Calculated properties

DFT (LDA) predicts that GeSnC in I4₁md (remark: doubtful: it relaxed to a cell whose proportions differ from the given one's by over 8%) has an E_f of 0.79 eV/atom. SevenNet-0 (machine-learned potential) predicts that Na₆Tl₃SbAs₂O₁₂ in I222 has an E_f of -1.49 eV/atom. r2SCAN+D3(BJ) predicts that Au₂ClF₃ in C2 has an E_f of -0.78 eV/atom. DFT-PBEsol gives MnMgCl₄ in P2/m (remark: doubtful: it includes the strain energy of another functional's geometry) an E_f of -1.48 eV/atom. DFT (LDA) gives CdZn2Se3 in P3m1 (remark: doubtful: it includes the strain energy of another functional's geometry) an E_f of -0.60 eV/atom. DFT-PBEsol gives TiPdZn6 in C2/m an E_f of -0.19 eV/atom. rev-vdW-DF2 gives TaSnSe₄ in C2/m an E_f of -0.54 eV/atom. HSE06+D3(BJ) gives GeSnS₂Te₂ in P-3m1 (remark: doubtful: it includes the strain energy of another functional's geometry) an E_f of -0.23 eV/atom. DFT-PBEsol predicts that Hg2MgSSe2 in P-3m1 has an E_f of -0.42 eV/atom. DFT-HSE06 predicts that FrCsPtH2 in P4/nmm has an E_f of -0.33 eV/atom. SevenNet-0 (machine-learned potential) predicts that CoIr₅ in Cmmm has an E_f of 0.03 eV/atom. MS2 predicts that Ni₃Fe₂Ge in P-3m1 (remark: doubtful: it includes the strain energy of another functional's geometry) has an E_f of -0.10 eV/atom. DFT-PBEsol predicts that ZnMnSc₆N₂ in R32 has an E_f of -0.88 eV/atom. GAM predicts that TaNb3Ni2Si4 in Cm (remark: doubtful: it includes the strain energy of another functional's geometry) has an E_f of -1.13 eV/atom. r2SCAN+SOC predicts that RuNb₇ in I4/mmm has an E_f of -0.15 eV/atom. DFT-r2SCAN predicts that In₃B₂Sb₅ in C2/m has an E_f of 0.42 eV/atom.